HSE06 ΔSCF on r2SCAN+rVV10 geometries gives a surface O atom (bonded to 2 Si, and to Al of the adsorbate; 0.6 Å below the adsorbate-free surface's top heavy atom) beside intact adsorbed AlMe2Cl on dehydrated amorphous SiO2 with strained, exposed Si sites and 1.4 free OH/nm² (coverage = 0.69/nm2) (remark: its lab check passed, but had no case like this; one small patch, and a learned potential made the glass; the surface is metastable, as it has a lower form; at best metastable, as a reacted form is lower) a BE(O 1s) relative to E_vac of the surface prior to adsorption (single-line experimental calibration) of 537.87 eV and a ΔBE(O 1s) vs. the substrate peak of -0.29 eV.